A sheet of Sn3GeSSe2Te was studied in HSE06 hybrid DFT, where its theoretical direct band gap equals 1.402 eV.